Calculated properties

Q: What does r²SCAN give for intermetallic Y3PdPt2Sn3 (P-62m)?
A: The zz component of the Y electric-field-gradient tensor in its principal axis system is 4.12 ×10²¹ V/m², the quadrupole asymmetry parameter for yttrium is 0.66, the zz component of the Pd electric-field-gradient tensor in its principal axis system is 1.13 ×10²¹ V/m², the quadrupole asymmetry parameter for palladium is 0.00, the size of the Pd NMR quadrupolar coupling C_Q is 18.1 MHz and the maximum palladium nuclear quadrupole resonance (NQR) frequency is 5.42 MHz.

Q: What does r2SCAN+U give for SrBiMnSbO6 (Pc)?
A: The single-crystal elastic constant C46 is 0.4 GPa.

Q: What does r²SCAN give for intermetallic Mg6Ag5 (Immm)?
A: The real part of the dielectric function at 633 nm is -14 and the imaginary dielectric function ε_2(633 nm) is 11.

Task: estimate the r2SCAN+U result for Y2NiTiO6 (yttrium nickel titanium oxide) (P21/c).
Answer: single-crystal elastic constant C46 1.9 GPa

Q: What does r2SCAN+rVV10 give for C7H7N2O8Pr (P-1)?
A: The 5d-projected electron count per Pr site in the occupied bands is 1.1, the praseodymium 5d band centre (filled states only, valence band top at zero) is -3.32 eV, the 2p-projected electron count per C site in the occupied bands is 2.3, the carbon 2p band centre (filled states only, valence band top at zero) is -5.55 eV, the 2p-projected electron count per O site in the occupied bands is 4.7 and the oxygen 2p band centre (filled states only, valence band top at zero) is -3.08 eV.

Q: What does r²SCAN give for Sn6NbOF15 (Cc)?
A: The size of the O NMR quadrupolar coupling C_Q is 1.71 MHz and the maximum oxygen nuclear quadrupole resonance (NQR) frequency is 0.464 MHz.

Q: What does r²SCAN give for La2InGe2 (lanthanum indium germanide) (P4/mbm)?
A: The first-neighbor distance r(Ge–Ge) is 2.52 angstrom, the distance between the nearest indium and germanium atoms is 3.10 angstrom and the distance between the nearest lanthanum and germanium atoms is 3.15 angstrom.

Q: What does r2SCAN+rVV10 give for C12H25Cl3CuN4 (R3)?
A: The ΔE_hull is 179 meV atom⁻¹, the cohesive energy per atom is 4.17 eV atom⁻¹ and the D_calc is 1.72 g cm⁻³.

Q: What does r²SCAN give for CrCo2Pt (P4/mmm)?
A: The DOS at the Fermi level (SOC included) is 0.66 per eV per atom and the cohesive energy E_c including the spin-orbit interaction is 4.55 eV atom⁻¹.

Task: estimate the r²SCAN result for intermetallic Fe3Pt4Ag (P4/mmm).
Answer: mean Bader charge on iron atoms 0.82 e, mean Bader charge on platinum atoms -0.67 e and mean Bader charge on silver atoms 0.20 e

Task: estimate the r²SCAN result for Ra(IO3)2 (C2/c).
Answer: ΔH_f -1.11 eV atom⁻¹
Experiment gives Ra(IO3)2 (phase not stated) a formation enthalpy of -245.4 kcal/mol (single crystal, 298 K).

Q: What does r²SCAN give for intermetallic Ti2Rh5Al (Pbam)?
A: The 3d-projected electron count per Ti site in the occupied bands is 2.7, the normalized first moment of the occupied Ti 3d projected density of states about E_F is -2.65 eV, the 4d-projected electron count per Rh site in the occupied bands is 8.3, the normalized first moment of the occupied Rh 4d projected density of states about E_F is -2.86 eV, the 3p-projected electron count per Al site in the occupied bands is 2.3 and the normalized first moment of the occupied Al 3p projected density of states about E_F is -3.48 eV.